Formula  System  Theory  Remark  Isotropic ⁵⁵Mn hyperfine coupling a [MHz]  Axial ⁵⁵Mn hyperfine coupling b (A∥ = a + 2b) [MHz]
GaN  Mn–In complex (Mn_Ga–In_Ga), charge +2, spin 1, about C1 symmetry, nucleus: Mn with 4 N at 1.78 to 1.82 Å, part of the defect and with the most spin  DFT-HSE06  transition-metal guests' couplings missed their lab check; the orbital term is left out, and may be large  -70.9  2.12